DFT results

| Compound | Theory | Remark | Activation barrier from the adsorbed reactant [eV] |
|---|---|---|---|
| Cl-transfer step from adsorbed BCl$_2$ to the Mo(110) surface, BCl$_2$* → BCl* + Cl* | rev-vdW-DF2 | this method missed its lab check | 0.06 |